Computed values

Compound  Space group  Case  Theory  Result
Sr₃Se₂S(10-11)  P-3m1  outermost layer a half layer of S, subsurface Sr  r²SCAN+rVV10  occupied surface-state energy referenced to the valence band top 0.29 eV; direction-averaged surface stress (tensile positive) 0.0 N/m
Nb₀.₂₅Ta₀.₇₅B₂  P6/mmm  disordered solid solution  r2SCAN  atomic volume 9 Å³/atom